Computed values

crystal, symmetry, case, theory, remark, result
TiSnS3Se, P3m1, "Ti_Sn^0, biaxial ε∥ = +1.6% on (0001), 24 atoms/cell", HSE06, -, computed highest occupied to lowest unoccupied eigenvalue gap 0.168 eV
In4AlAs2Sb3, R3m, "(11-20)-oriented surface, 6.8 Å thick", PBE, -, mean nearest-neighbor separation 2.698 angstrom; slab thickness d between the centres of the outermost atoms 5.281 angstrom; shortest interatomic distance 2.649 angstrom
HfTaSi, Pnma, "(010)-oriented surface, 7.2 Å thick", PBEsol, -, mean nearest-neighbor separation 2.616 angstrom; slab thickness d between the centres of the outermost atoms 5.418 angstrom; shortest interatomic distance 2.578 angstrom
Hf2ZrC3, P-3m1, "V_Zr^0, 24-atom supercell", PBE, -, density of electronic states g(E) within roughly 0.4 eV on either side of the Fermi level 0.304 states/eV per atom
3R-gallium selenide, -, "two-dimensional crystal, layer count 1", r2SCAN+D3(BJ), -, cleavage energy 0.26 J/m2
HfTa2C3, P-3m1, "(10-10)-oriented surface, 11.0 Å thick", PBEsol, -, mean nearest-neighbor separation 2.114 angstrom; slab thickness d between the centres of the outermost atoms 9.786 angstrom; shortest interatomic distance 1.993 angstrom
Bi3SbSe3Te3, Pm, -, PET-MAD-S 1.6+D3(BJ) (machine-learned potential), without LO-TO splitting, ω_max(Γ) 181 cm⁻¹
Mo2SSe3, P2/m, -, LAK, doubtful: it includes the strain energy of another functional's geometry, ΔHf -0.69 eV per atom
Hf2SnGeO8, Immm, -, PBE0@PBE, -, computed E_gap 4.35 eV
ZrTiS4, P21/m, "(010)-oriented surface, 5.5 Å thick", r2SCAN, -, IP 6.35 eV
K2RuMoO6, P4/mmm, "Ga substituting for Ru, 1 in 4", PBE, -, density of electronic states g(E) within roughly 0.4 eV on either side of the Fermi level 0.334 states/eV per atom
Ge2N2O, Cmc21, "(010)-oriented surface, 5.8 Å thick", PBE, -, electron affinity χ 4.98 eV
YScInN3, P3m1, "(11-20) surface, 10.1 Å film", PBE, -, computed minimum vertical band gap 0.982 eV
BaPbHf2O6, P4/mmm, -, r2SCAN, -, ΔHf -3.19 eV per atom
CuIr3, Pm-3m, -, PBEsol, -, mixing energy relative to Ir and Cu in the Fm-3m structure 233.9 meV atom⁻¹; Hill-averaged Poisson ratio 0.321; longitudinal wave speed cL in a polycrystal 5.037 km/s; transverse acoustic velocity vT in polycrystalline form 2.586 km/s; Debye temperature from elastic constants 361.2 K
MoW2N3, R32, "Ta_W, with 25% tantalum", r2SCAN, -, density of electronic states g(E) within roughly 0.4 eV on either side of the Fermi level 0.491 states/eV per atom